Simulation summary

Y2IrNi in Fm-3m, (110) surface, 11.9 Å film
functional: r2SCAN
γ_surf: 1.3 J/m^2

TaPd in P4/nmm, #129
functional: LDA
N(E) within ~0.4 eV of EF: 0.632 states/eV per atom

ErTl in Pm-3m, #221
functional: HSE06
computed bandgap: 0.0 eV

TlGeSbBr6 in P312, #149, H_i[0], 27 atoms/cell
functional: PBEsol
cell spin magnetic moment: 1 μB
largest on-site spin moment: 0.854 μB

Pt6Al8Si in R-3, #148
functional: PBEsol
mean atomic volume: 16 A^3/atom

(11-20) LaAu2ZnGa2 surface in P-3m1, #164, 8.8 Å thick film
functional: HSEsol
N(E) within ~0.2 eV of EF: 0.510 states/eV per atom

Ba2YS3 in P-3m1
functional: r²SCAN+rVV10
ΔEf: -2.4 eV per atom

ZrPtSSe3 in Cm, #8, 2D form, 1 monolayer
functional: sX-LDA
computed bandgap: 0.9 eV